{"compound": "tetragonal ZrGaGe2", "space_group": "I4/mmm", "method": "PET-OMAD-S (machine-learned potential)", "E_f [eV per atom]": -0.42}
{"compound": "tetragonal KAgH3", "space_group": "I4/mmm", "method": "RPA@r2SCAN", "remark": "doubtful: it includes the strain energy of another functional's geometry", "E_f [eV per atom]": 0.08}
{"compound": "rhombohedral KLu2FeSe6", "space_group": "R-3", "method": "r2SCAN+rVV10", "remark": "doubtful: it includes the strain energy of another functional's geometry", "E_f [eV per atom]": -1.12}
{"compound": "cubic Zr7In", "space_group": "Fm-3m", "method": "HSE06 hybrid DFT", "remark": "doubtful: it includes the strain energy of another functional's geometry", "E_f [eV per atom]": -0.04}